formula & system & theory & remark & stable charge state across the band gap of monolayer WSe$_2$ [e] \\
\hline
O dangling bond (backed by two Hf) with Cl in place of the O near the interface of amorphous HfO2 on monolayer WSe2 & 1.5 Å into the amorphous HfO2 from interface 1 & HSE06+D3(BJ) & one site in one model; shallow levels aren't counted & 0.00 \\